First-principles data

HSE06 gives In2Ga2AlP5 in Imm2, no. 44 (remark: doubtful) a mean electron mass of 0.36 electron masses.

LDA gives NaAsTe2 in R-3m, no. 166 a mean electron mass of 0.11 electron masses.

TM predicts that MgTiRhAl in F-43m, no. 216 has a mean electron mass of 1.40 electron masses.

vdW-DF predicts that RbKH2 in R3m, no. 160 has a mean electron mass of 0.48 electron masses.

r2SCAN+rVV10 predicts that FrCuS in Cmcm has a mean electron mass of 0.39 electron masses.

LDA gives AuGaSe2 in P42/m, no. 84 a mean electron mass of 0.54 electron masses.

MS2 predicts that RbLaF4 in P4/mmm, no. 123 (remark: doubtful) has a mean electron mass of 0.72 electron masses.

N12 predicts that TlInTi2O7 in C2, no. 5 has a mean electron mass of 1.16 electron masses.

r2SCAN gives CuCdInS3 in Cm, no. 8 (remark: doubtful: the gap is so narrow that the bands may be inverted) a mean electron mass of 0.08 electron masses.

r2SCAN gives Sr2HgF6 in Immm, no. 71 a mean electron mass of 0.72 electron masses.

PBEsol gives Cs4BeAs2 in R-3m a mean electron mass of 0.29 electron masses.

PBEsol predicts that NaCuInGaTe4 in I-4, no. 82 has a mean electron mass of 0.06 electron masses.

r2SCAN predicts that CsPbBiBr6 in P312 has a mean electron mass of 0.72 electron masses.

r2SCAN predicts that CsKHgSe2 in I-4m2, no. 119 has a mean electron mass of 0.15 electron masses.

PBEsol predicts that RbKTl2BrCl3 in Pm, no. 6 has a mean electron mass of 0.45 electron masses.

MVS predicts that CsNaCdO2 in C2/m, no. 12 has a mean electron mass of 0.34 electron masses.

r2SCAN+rVV10 predicts that SnGeSi4 in Cm, no. 8 (remark: doubtful) has a mean electron mass of 0.26 electron masses.

r2SCAN gives KRbNaBiF6 in F-43m, no. 216 a mean electron mass of 1.26 electron masses.

LDA predicts that Ag3VS2Se2 in Cmm2, no. 35 (remark: doubtful) has a mean electron mass of 3.29 electron masses.

LDA predicts that PbSi4O9 in C2, no. 5 (remark: doubtful) has a mean electron mass of 1.39 electron masses.

r2SCAN gives In2Ga5P6Sb in R3m, no. 160 a mean electron mass of 0.12 electron masses.

mTASK predicts that RaMgPH in P3m1, no. 156 has a mean electron mass of 0.45 electron masses.

r2SCAN gives RbCaSbBr6 in P312, no. 149 a mean electron mass of 1.13 electron masses.

PBEsol gives Na2AcYTeS3 in Pm, no. 6 a mean electron mass of 0.55 electron masses.